Task: estimate the HSE06 on r2SCAN geometries result for the 54 In atoms in amorphous ternary oxide containing indium and gallium in a mole ratio of 3 to 1 (pristine structure from quench run 7) (remark: such values missed their lab check, which had only other elements; a learned potential made the glass).
Answer: site-averaged absolute value of C_Q for ¹¹⁵In (all In sites) 227 MHz, mean indium-115 quadrupolar coupling magnitude C_Q for the 3 atoms with 4 oxygen nearest neighbours 290 MHz, mean indium-115 quadrupolar coupling magnitude C_Q for the 16 atoms with 5 oxygen nearest neighbours 226 MHz, mean indium-115 quadrupolar coupling magnitude C_Q for the 32 atoms with 6 oxygen nearest neighbours 225 MHz and mean indium-115 quadrupolar coupling magnitude C_Q for the 3 atoms with 7 oxygen nearest neighbours 189 MHz

Task: estimate the HSE06 on r2SCAN geometries result for the 24 In atoms in amorphous ternary oxide containing indium and zinc in a mole ratio of 1 to 2 (pristine structure from quench run 5) (remark: such values missed their lab check, which had only other elements; a learned potential made the glass).
Answer: site-averaged absolute value of C_Q for ¹¹⁵In (all In sites) 198 MHz, mean indium-115 quadrupolar coupling magnitude C_Q for the 3 atoms with 4 oxygen nearest neighbours 221 MHz, mean indium-115 quadrupolar coupling magnitude C_Q for the 7 atoms with 5 oxygen nearest neighbours 241 MHz and mean indium-115 quadrupolar coupling magnitude C_Q for the 14 atoms with 6 oxygen nearest neighbours 171 MHz

Q: What does HSE06 on r2SCAN geometries give for the 18 In atoms in amorphous InGaZnO_x (In/Ga/Zn molar ratio 1/2/1) (pristine structure from quench run 5) (remark: such values missed their lab check, which had only other elements; a learned potential made the glass)?
A: The site-averaged absolute value of C_Q for ¹¹⁵In (all In sites) is 252 MHz, the mean indium-115 quadrupolar coupling magnitude C_Q for the 10 atoms with 5 oxygen nearest neighbours is 280 MHz and the mean indium-115 quadrupolar coupling magnitude C_Q for the 7 atoms with 6 oxygen nearest neighbours is 219 MHz.

Q: What does LAK on r2SCAN geometries give for amorphous In-Ga oxide (In:Ga = 1:1) (defect-free) (remark: such values missed their lab check, which had only other elements; a learned potential made the glass)?
A: The site-averaged absolute QCC (C_Q) of In-115, mean across 8 quenched structures is 213 MHz, the mean absolute C_Q(¹¹⁵In), min. of 8 quenched samples is 192 MHz, the largest site-averaged ¹¹⁵In C_Q magnitude among 8 quenched models is 226 MHz and the 1σ sample-to-sample spread in the mean absolute ¹¹⁵In quadrupolar coupling constant C_Q across 8 quenched samples is 10 MHz.